SrCuTeF (P4/nmm)
functional: r2SCAN
mean Bader basin volume (Sr): 17.7 Å³
mean Bader basin volume (Cu): 15.1 Å³
mean Bader basin volume (Te): 35.4 Å³
mean Bader basin volume (F): 14.5 Å³

SrZnAs<sub>2</sub> (Pnma, no. 62)
functional: r2SCAN
mean Bader basin volume (Sr): 19.3 Å³
mean Bader basin volume (Zn): 14.3 Å³
mean Bader basin volume (As): 29.4 Å³

Ba2FeInO6 (P4/mmm)
functional: r2SCAN+U
mean Bader basin volume (Ba): 21.5 Å³
mean Bader basin volume (Fe): 7.1 Å³
mean Bader basin volume (In): 10.7 Å³
mean Bader basin volume (O): 12.8 Å³

La<sub>4</sub>O<sub>2</sub>Se<sub>3</sub> (C2/m, no. 12)
functional: r2SCAN
mean Bader basin volume (La): 22.0 Å³
mean Bader basin volume (O): 14.2 Å³
mean Bader basin volume (Se): 33.2 Å³

CsEuAt3 (Cmcm)
functional: r2SCAN+rVV10
mean Bader basin volume (Cs): 40.7 Å³
mean Bader basin volume (Eu): 23.1 Å³
mean Bader basin volume (At): 60.0 Å³

La<sub>6</sub>Zn<sub>7</sub> (R-3m, no. 166)
functional: r2SCAN
mean Bader basin volume (La): 27.0 Å³
mean Bader basin volume (Zn): 21.4 Å³

Zn<sub>4</sub>As<sub>2</sub>P (Fd-3m, no. 227)
functional: r2SCAN
mean Bader basin volume (Zn): 15.6 Å³
mean Bader basin volume (As): 24.5 Å³
mean Bader basin volume (P): 27.6 Å³

Mg6AgZn2 (P-3m1)
functional: r2SCAN
mean Bader basin volume (Mg): 9.9 Å³
mean Bader basin volume (Ag): 33.8 Å³
mean Bader basin volume (Zn): 39.1 Å³

Y7S (Cmcm)
functional: r2SCAN
mean Bader basin volume (Y): 29.7 Å³
mean Bader basin volume (S): 27.7 Å³

Nb<sub>5</sub>RuIr<sub>4</sub> (P4/mmm, no. 123)
functional: r2SCAN
mean Bader basin volume (Nb): 12.8 Å³
mean Bader basin volume (Ru): 17.5 Å³
mean Bader basin volume (Ir): 19.2 Å³

Hf<sub>5</sub>Mn<sub>4</sub>Zn (P4/mmm, no. 123)
functional: r2SCAN
mean Bader basin volume (Hf): 15.8 Å³
mean Bader basin volume (Mn): 18.3 Å³
mean Bader basin volume (Zn): 18.9 Å³

Sr<sub>2</sub>YNbO<sub>6</sub> (Fm-3m, no. 225)
functional: r2SCAN
mean Bader basin volume (Sr): 18.0 Å³
mean Bader basin volume (Y): 11.4 Å³
mean Bader basin volume (Nb): 8.6 Å³
mean Bader basin volume (O): 14.9 Å³

ThHTeBr (R3m, no. 160)
functional: r2SCAN+rVV10
mean Bader basin volume (Th): 21.2 Å³
mean Bader basin volume (H): 7.7 Å³
mean Bader basin volume (Te): 41.7 Å³
mean Bader basin volume (Br): 34.7 Å³

SmAsSe (P4/nmm, no. 129)
functional: r2SCAN
mean Bader basin volume (Sm): 17.6 Å³
mean Bader basin volume (As): 23.9 Å³
mean Bader basin volume (Se): 28.4 Å³

LaPtZn<sub>2</sub>Al (Imm2, no. 44)
functional: r2SCAN
mean Bader basin volume (La): 21.9 Å³
mean Bader basin volume (Pt): 29.1 Å³
mean Bader basin volume (Zn): 17.8 Å³
mean Bader basin volume (Al): 11.4 Å³

CaCu<sub>2</sub>GaF<sub>8</sub> (C2/m, no. 12)
functional: r2SCAN+U
mean Bader basin volume (Ca): 12.0 Å³
mean Bader basin volume (Cu): 10.9 Å³
mean Bader basin volume (Ga): 6.5 Å³
mean Bader basin volume (F): 14.1 Å³

Al<sub>4</sub>C<sub>2</sub>SeS (I-4, no. 82)
functional: r2SCAN
mean Bader basin volume (Al): 5.2 Å³
mean Bader basin volume (C): 23.7 Å³
mean Bader basin volume (Se): 30.4 Å³
mean Bader basin volume (S): 27.9 Å³

Mg<sub>2</sub>Pt<sub>3</sub>Al<sub>5</sub> (Cmc2<sub>1</sub>, no. 36)
functional: r2SCAN
mean Bader basin volume (Mg): 5.9 Å³
mean Bader basin volume (Pt): 37.2 Å³
mean Bader basin volume (Al): 8.5 Å³

Gd(C<sub>2</sub>O<sub>4</sub>)Cl·3H<sub>2</sub>O (P2<sub>1</sub>/c, no. 14)
functional: r2SCAN+rVV10
mean Bader basin volume (Gd): 14.0 Å³
mean Bader basin volume (H): 2.0 Å³
mean Bader basin volume (C): 5.2 Å³
mean Bader basin volume (O): 15.3 Å³
mean Bader basin volume (Cl): 29.9 Å³

Sc<sub>4</sub>TaCo<sub>5</sub> (P4/mmm, no. 123)
functional: r2SCAN
mean Bader basin volume (Sc): 10.8 Å³
mean Bader basin volume (Ta): 14.9 Å³
mean Bader basin volume (Co): 19.1 Å³

La<sub>2</sub>CuGa<sub>3</sub> (Pmm2, no. 25)
functional: r2SCAN
mean Bader basin volume (La): 24.1 Å³
mean Bader basin volume (Cu): 20.8 Å³
mean Bader basin volume (Ga): 23.8 Å³

Sc<sub>2</sub>RuAl (P4/mmm, no. 123)
functional: r2SCAN
mean Bader basin volume (Sc): 11.0 Å³
mean Bader basin volume (Ru): 25.2 Å³
mean Bader basin volume (Al): 24.3 Å³

Mn<sub>5</sub>Ru<sub>3</sub> (Pmmm, no. 47)
functional: r2SCAN
mean Bader basin volume (Mn): 11.3 Å³
mean Bader basin volume (Ru): 17.5 Å³

Sr5Sn2Sb6 (Pbam)
functional: r2SCAN+rVV10
mean Bader basin volume (Sr): 21.1 Å³
mean Bader basin volume (Sn): 29.4 Å³
mean Bader basin volume (Sb): 47.0 Å³

C3H8N2O6Zn (P212121)
functional: r2SCAN+rVV10
mean Bader basin volume (N): 13.7 Å³
mean Bader basin volume (H): 4.2 Å³
mean Bader basin volume (Zn): 8.7 Å³
mean Bader basin volume (C): 6.4 Å³
mean Bader basin volume (O): 15.8 Å³

V<sub>3</sub>Ru<sub>4</sub>Ge (Pmmm, no. 47)
functional: r2SCAN
mean Bader basin volume (V): 9.3 Å³
mean Bader basin volume (Ru): 16.8 Å³
mean Bader basin volume (Ge): 12.3 Å³

Zr4Te5Se (C2/m)
functional: r2SCAN+rVV10
mean Bader basin volume (Zr): 15.3 Å³
mean Bader basin volume (Te): 37.0 Å³
mean Bader basin volume (Se): 25.6 Å³

Ca<sub>2</sub>Zn<sub>15</sub>Ga<sub>2</sub> (R-3m, no. 166)
functional: r2SCAN
mean Bader basin volume (Ca): 13.9 Å³
mean Bader basin volume (Zn): 16.0 Å³
mean Bader basin volume (Ga): 18.0 Å³

SmDyNCl<sub>3</sub> (C2/m, no. 12)
functional: r2SCAN+rVV10
mean Bader basin volume (Sm): 17.0 Å³
mean Bader basin volume (Dy): 15.0 Å³
mean Bader basin volume (N): 17.0 Å³
mean Bader basin volume (Cl): 29.0 Å³

Cs<sub>2</sub>CoPd<sub>3</sub>F<sub>12</sub> (P-1, no. 2)
functional: r2SCAN+U
mean Bader basin volume (Cs): 39.4 Å³
mean Bader basin volume (Co): 8.9 Å³
mean Bader basin volume (Pd): 13.2 Å³
mean Bader basin volume (F): 14.8 Å³

CaNi<sub>5</sub>P<sub>3</sub> (Cmcm, no. 63)
functional: r2SCAN
mean Bader basin volume (Ca): 13.0 Å³
mean Bader basin volume (Ni): 11.2 Å³
mean Bader basin volume (P): 15.9 Å³

Nb2Cr4Ga3C3 (C2/c)
functional: r2SCAN
mean Bader basin volume (Nb): 13.4 Å³
mean Bader basin volume (Cr): 9.7 Å³
mean Bader basin volume (Ga): 16.7 Å³
mean Bader basin volume (C): 10.1 Å³